Simulation summary

WGe2SiO8 (Imm2), at 4 gigapascals by PET-OMat-S (machine-learned potential) → volume 9.8 Å³/atom
L10 PtPd (P4/mmm) by PBEsol → volume 14.8 Å³/atom